the gas-phase silylation Rh(Me-amd)(CO)2 + Si2H6 → Rh(SiH3)(CO)2 + SiH3N(C(CH3)(NCH3))(CH3), Me-amd: N,N'-dimethylacetamidinate | transition-state theory with Eckart tunneling on ωB97M-V//ωB97X-D3(BJ) (remark: not checked against measurements; another path may be far faster) | common logarithm of the high-pressure limiting rate coefficient in cm³ molecule⁻¹ s⁻¹ at 100 °C -21.3 | common logarithm of the high-pressure limiting rate coefficient in cm³ molecule⁻¹ s⁻¹ at 200 °C -20.0 | common logarithm of the high-pressure limiting rate coefficient in cm³ molecule⁻¹ s⁻¹ at 300 °C -19.1 | common logarithm of the high-pressure limiting rate coefficient in cm³ molecule⁻¹ s⁻¹ at 400 °C -18.4
the gas-phase abstraction WH2Cp2 + CF3 → WHCp2 + CHF3 | transition-state theory with Eckart tunneling on r2SCAN-D4//ωB97X-D3(BJ) (remark: not checked against measurements; overstated, as the saddle lies below the reactants; strong spin-orbit coupling is left out) | common logarithm of the high-pressure limiting rate coefficient in cm³ molecule⁻¹ s⁻¹ at 100 °C -12.3 | common logarithm of the high-pressure limiting rate coefficient in cm³ molecule⁻¹ s⁻¹ at 200 °C -12.8 | common logarithm of the high-pressure limiting rate coefficient in cm³ molecule⁻¹ s⁻¹ at 300 °C -13.1 | common logarithm of the high-pressure limiting rate coefficient in cm³ molecule⁻¹ s⁻¹ at 400 °C -13.3
W(CH3O)2Br3 + CH3OH → W(CH3O)3Br2 + HBr (gas-phase protonolysis) | transition-state theory with Eckart tunneling on PBE0-D3(BJ)//ωB97X-D3(BJ) (remark: the same calculation in ωB97M-V missed its lab check on rates; overstated, as the saddle lies below the reactants; strong spin-orbit coupling is left out) | common logarithm of the high-pressure limiting rate coefficient in cm³ molecule⁻¹ s⁻¹ at 100 °C -15.0 | common logarithm of the high-pressure limiting rate coefficient in cm³ molecule⁻¹ s⁻¹ at 200 °C -15.0 | common logarithm of the high-pressure limiting rate coefficient in cm³ molecule⁻¹ s⁻¹ at 300 °C -14.9 | common logarithm of the high-pressure limiting rate coefficient in cm³ molecule⁻¹ s⁻¹ at 400 °C -14.8
SnH2Cl2 + H2 → SnH3Cl + HCl (gas-phase protonolysis) | transition-state theory with Eckart tunneling on PBE0-D3(BJ)//ωB97X-D3(BJ) (remark: the same calculation in ωB97M-V missed its lab check on rates) | common logarithm of the high-pressure limiting rate coefficient in cm³ molecule⁻¹ s⁻¹ at 100 °C -34.0 | common logarithm of the high-pressure limiting rate coefficient in cm³ molecule⁻¹ s⁻¹ at 200 °C -29.3 | common logarithm of the high-pressure limiting rate coefficient in cm³ molecule⁻¹ s⁻¹ at 300 °C -26.2 | common logarithm of the high-pressure limiting rate coefficient in cm³ molecule⁻¹ s⁻¹ at 400 °C -24.0
the gas-phase protolysis Ti(CH3)Cl3 + HCOOH → Ti(HCOO)Cl3 + CH4 | transition-state theory with Eckart tunneling on ωB97M-V//ωB97X-D3(BJ) (remark: this method missed its lab check on rates) | common logarithm of the high-pressure limiting rate coefficient in cm³ molecule⁻¹ s⁻¹ at 100 °C -20.1 | common logarithm of the high-pressure limiting rate coefficient in cm³ molecule⁻¹ s⁻¹ at 200 °C -19.1 | common logarithm of the high-pressure limiting rate coefficient in cm³ molecule⁻¹ s⁻¹ at 300 °C -18.5 | common logarithm of the high-pressure limiting rate coefficient in cm³ molecule⁻¹ s⁻¹ at 400 °C -18.0
gas-phase protolysis Ni(CH2CHCH2)Cp + HBr → Ni(CH2CHCH2)Br + CpH | transition-state theory with Eckart tunneling on r2SCAN-D4//ωB97X-D3(BJ) (remark: the same calculation in ωB97M-V missed its lab check on rates) | common logarithm of the high-pressure limiting rate coefficient in cm³ molecule⁻¹ s⁻¹ at 100 °C -17.3 | common logarithm of the high-pressure limiting rate coefficient in cm³ molecule⁻¹ s⁻¹ at 200 °C -16.5 | common logarithm of the high-pressure limiting rate coefficient in cm³ molecule⁻¹ s⁻¹ at 300 °C -15.9 | common logarithm of the high-pressure limiting rate coefficient in cm³ molecule⁻¹ s⁻¹ at 400 °C -15.5
the gas-phase protolysis Ir(OH)3F3 + H2O → Ir(OH)4F2 + HF | transition-state theory with Eckart tunneling on PW6B95-D3(BJ)//ωB97X-D3(BJ) (remark: the same calculation in ωB97M-V missed its lab check on rates; strong spin-orbit coupling is left out) | common logarithm of the high-pressure limiting rate coefficient in cm³ molecule⁻¹ s⁻¹ at 100 °C -33.3 | common logarithm of the high-pressure limiting rate coefficient in cm³ molecule⁻¹ s⁻¹ at 200 °C -29.0 | common logarithm of the high-pressure limiting rate coefficient in cm³ molecule⁻¹ s⁻¹ at 300 °C -26.2 | common logarithm of the high-pressure limiting rate coefficient in cm³ molecule⁻¹ s⁻¹ at 400 °C -24.2
gas-phase protolysis Ru(CH3)Cp(CO)2 + HCl → Ru(CH3)Cl(CO)2 + CpH | transition-state theory with Eckart tunneling on PW6B95-D3(BJ)//ωB97X-D3(BJ) (ωB97X-V for some structures) (remark: the same calculation in ωB97M-V missed its lab check on rates; part of the path wasn't followed, so the barrier may be higher) | common logarithm of the high-pressure limiting rate coefficient in cm³ molecule⁻¹ s⁻¹ at 100 °C -30.4 | common logarithm of the high-pressure limiting rate coefficient in cm³ molecule⁻¹ s⁻¹ at 200 °C -26.6 | common logarithm of the high-pressure limiting rate coefficient in cm³ molecule⁻¹ s⁻¹ at 300 °C -24.2 | common logarithm of the high-pressure limiting rate coefficient in cm³ molecule⁻¹ s⁻¹ at 400 °C -22.4
Mo(CH2CHCHCH2)2 + CH3CH2I → Mo(CH2CHCHCH2)2(C2H5)I (gas phase, oxidative addition) | transition-state theory with Eckart tunneling on PW6B95-D3(BJ)//ωB97X-D3(BJ) (remark: the same calculation in ωB97M-V missed its lab check on rates; needs a change of spin, so may be far slower; may be far slower at low pressure; backside and radical paths weren't searched) | log10 of the singlet-channel high-pressure limiting rate coefficient in cm³ molecule⁻¹ s⁻¹ at 100 °C -16.2 | log10 of the singlet-channel high-pressure limiting rate coefficient in cm³ molecule⁻¹ s⁻¹ at 200 °C -16.3 | log10 of the singlet-channel high-pressure limiting rate coefficient in cm³ molecule⁻¹ s⁻¹ at 300 °C -16.3 | log10 of the singlet-channel high-pressure limiting rate coefficient in cm³ molecule⁻¹ s⁻¹ at 400 °C -16.3
gas-phase protolysis RuCp2 + HBr → RuCpBr + CpH | transition-state theory with Eckart tunneling on ωB97M-V//ωB97X-D3(BJ) (remark: this method missed its lab check on rates) | common logarithm of the high-pressure limiting rate coefficient in cm³ molecule⁻¹ s⁻¹ at 100 °C -32.0 | common logarithm of the high-pressure limiting rate coefficient in cm³ molecule⁻¹ s⁻¹ at 200 °C -27.8 | common logarithm of the high-pressure limiting rate coefficient in cm³ molecule⁻¹ s⁻¹ at 300 °C -25.1 | common logarithm of the high-pressure limiting rate coefficient in cm³ molecule⁻¹ s⁻¹ at 400 °C -23.2
WO2Cl2 + HBr → WO2BrCl + HCl (gas-phase protonolysis) | transition-state theory with Eckart tunneling on PBE0-D3(BJ)//ωB97X-D3(BJ) (remark: the same calculation in ωB97M-V missed its lab check on rates) | common logarithm of the high-pressure limiting rate coefficient in cm³ molecule⁻¹ s⁻¹ at 100 °C -19.6 | common logarithm of the high-pressure limiting rate coefficient in cm³ molecule⁻¹ s⁻¹ at 200 °C -18.3 | common logarithm of the high-pressure limiting rate coefficient in cm³ molecule⁻¹ s⁻¹ at 300 °C -17.4 | common logarithm of the high-pressure limiting rate coefficient in cm³ molecule⁻¹ s⁻¹ at 400 °C -16.8
metathesis reaction MoF5 + SiCl4 → MoClF4 + SiCl3F in the gas phase | transition-state theory with Eckart tunneling on r2SCAN-D4//ωB97X-D3(BJ) (remark: not checked against measurements) | common logarithm of the high-pressure limiting rate coefficient in cm³ molecule⁻¹ s⁻¹ at 100 °C -19.4 | common logarithm of the high-pressure limiting rate coefficient in cm³ molecule⁻¹ s⁻¹ at 200 °C -18.5 | common logarithm of the high-pressure limiting rate coefficient in cm³ molecule⁻¹ s⁻¹ at 300 °C -17.9 | common logarithm of the high-pressure limiting rate coefficient in cm³ molecule⁻¹ s⁻¹ at 400 °C -17.4
gas-phase reaction Co(acac)2 + HI → Co(acac)I + acacH, Hacac: acetylacetone (enol), acac: acetylacetonate | transition-state theory with Eckart tunneling on PBE0-D3(BJ)//ωB97X-D3(BJ) (remark: the same calculation in ωB97M-V missed its lab check on rates; overstated, as the saddle lies below the reactants) | common logarithm of the high-pressure limiting rate coefficient in cm³ molecule⁻¹ s⁻¹ at 100 °C -11.7 | common logarithm of the high-pressure limiting rate coefficient in cm³ molecule⁻¹ s⁻¹ at 200 °C -12.1 | common logarithm of the high-pressure limiting rate coefficient in cm³ molecule⁻¹ s⁻¹ at 300 °C -12.3 | common logarithm of the high-pressure limiting rate coefficient in cm³ molecule⁻¹ s⁻¹ at 400 °C -12.4
gas-phase protolysis Rh(Me-amd)(CO)2 + CH3SH → Rh(CH3S)(CO)2 + HMe-amd, HMe-amd: N,N'-dimethylacetamidine, Me-amd: N,N'-dimethylacetamidinate | transition-state theory with Eckart tunneling on ωB97M-V//ωB97X-D3(BJ) (remark: this method missed its lab check on rates) | common logarithm of the high-pressure limiting rate coefficient in cm³ molecule⁻¹ s⁻¹ at 100 °C -17.9 | common logarithm of the high-pressure limiting rate coefficient in cm³ molecule⁻¹ s⁻¹ at 200 °C -17.3 | common logarithm of the high-pressure limiting rate coefficient in cm³ molecule⁻¹ s⁻¹ at 300 °C -16.8 | common logarithm of the high-pressure limiting rate coefficient in cm³ molecule⁻¹ s⁻¹ at 400 °C -16.5
gas-phase abstraction reaction Rh(C5H4C2H5)(CO)2 + CH3 → Rh(cyclo[C(CHCH3)CHCHCHCH])(CO)2 + CH4 | transition-state theory with Eckart tunneling on PW6B95-D3(BJ)//ωB97X-D3(BJ) (remark: not checked against measurements) | common logarithm of the high-pressure limiting rate coefficient in cm³ molecule⁻¹ s⁻¹ at 100 °C -16.5 | common logarithm of the high-pressure limiting rate coefficient in cm³ molecule⁻¹ s⁻¹ at 200 °C -15.9 | common logarithm of the high-pressure limiting rate coefficient in cm³ molecule⁻¹ s⁻¹ at 300 °C -15.4 | common logarithm of the high-pressure limiting rate coefficient in cm³ molecule⁻¹ s⁻¹ at 400 °C -15.0
gas-phase OA reaction Rh(acac)(cod) + CH3CH2I ⟶ Rh(C2H5)I(acac)(cod), acac: acetylacetonate, cod: 1,5-cyclooctadiene | transition-state theory with Eckart tunneling on ωB97M-V//ωB97X-D3(BJ) (remark: this method missed its lab check on rates; may be far slower at low pressure; backside and radical paths weren't searched) | common logarithm of the high-pressure limiting rate coefficient in cm³ molecule⁻¹ s⁻¹ at 100 °C -35.3 | common logarithm of the high-pressure limiting rate coefficient in cm³ molecule⁻¹ s⁻¹ at 200 °C -31.1 | common logarithm of the high-pressure limiting rate coefficient in cm³ molecule⁻¹ s⁻¹ at 300 °C -28.4 | common logarithm of the high-pressure limiting rate coefficient in cm³ molecule⁻¹ s⁻¹ at 400 °C -26.4